First-principles data

| crystal | symmetry | theory | result |
|---|---|---|---|
| Ba2Zn2I | R-3m | r2SCAN+rVV10 | ε″ (interband, 3 eV) 4.5; ε″ (interband, 5 eV) 4.6 |
| AgAu4Ga | Imma | r²SCAN | ε″ (interband, 3 eV) 7.1; ε″ (interband, 5 eV) 4.7 |
| Nb3GaC2 | P63/mmc | r²SCAN | ε″ (interband, 0.5 eV) 38; ε″ (interband, 0.75 eV) 36; ε″ (interband, 1 eV) 31; ε″ (interband, 1.25 eV) 30; ε″ (interband, 1.5 eV) 39; ε″ (interband, 2 eV) 33 |
| SrCaRhGa | R3m | r2SCAN+rVV10 | ε″ (interband, 0.5 eV) 87; ε″ (interband, 0.75 eV) 24; ε″ (interband, 1 eV) 11; ε″ (interband, 1.25 eV) 9.2; ε″ (interband, 1.5 eV) 12; ε″ (interband, 2 eV) 9.8 |